Simulation summary

- InGaZnO4 (amorphous, low density, 4.75 g/cm³), O atom (bonded to 1 In, 1 Ga and 2 Zn; 3.32 Å from the defect) at an O vacancy (charge +2; the missing O was bonded to 2 In and 1 Zn; nearest metals In at 2.2 Å, Zn at 2.3 Å, In at 2.4 Å, Ga at 3.2 Å and In at 3.5 Å): r2SCAN (remark: not checked against measurements; a learned potential made the glass; includes a lasting rearrangement of the glass; without the cell's charged background, about 0.2 eV higher per unit of positive charge; with the core hole its sign may differ) initial-state chemical shift of the O 1s binding energy from its mean in the defect-free film 0.81 eV, initial-state chemical shift of the O 1s XPS binding energy from the same atom's defect-free value 0.28 eV
- In-Ga-Zn oxide (amorphous, 2:2:1 metal atomic ratio), O atom (bonded to 2 In and 1 Ga; 3.24 Å from the defect) at interstitial H (charge -1; as H on metal; nearest metals In at 1.8 Å, Ga at 1.9 Å, Zn at 3.3 Å, In at 3.4 Å and In at 3.4 Å): r2SCAN (remark: not checked against measurements; a learned potential made the glass; usually not the lowest form at this charge; includes a lasting rearrangement of the glass; without the cell's charged background, about 0.2 eV higher per unit of positive charge; with the core hole its sign may differ) initial-state chemical shift of the O 1s binding energy from its mean in the defect-free film -0.05 eV, initial-state chemical shift of the O 1s XPS binding energy from the same atom's defect-free value 0.04 eV